{"compound": "calcite-type ScBO3", "space_group": "R-3c, No. 167", "system": "strained +1.2% in shear between [0001] and [1-100]", "method": "SCAN", "remark": "doubtful", "hole mass (harmonic mean over directions) [m_e]": 1.743}
{"compound": "ice VIII (H2O)", "space_group": "I41/amd", "method": "PBE+D3(BJ)", "hole mass (harmonic mean over directions) [m_e]": 3.528}
{"compound": "4H-GeC", "system": "(0001)-plane biaxial strain: +1%", "method": "GFN1-xTB (tight binding)", "hole mass (harmonic mean over directions) [m_e]": 0.496, "energy relative to the unstrained cell [meV/atom]": 2.919, "mean in-plane stress, positive in tension [GPa]": 3.696}
{"compound": "HfSn2SiO8", "space_group": "Cmmm, No. 65", "system": "(001)-plane biaxial strain: +3%", "method": "PBEsol", "hole mass (harmonic mean over directions) [m_e]": 1.883, "energy relative to the unstrained cell [meV/atom]": 20.01, "mean in-plane stress, positive in tension [GPa]": 9.423}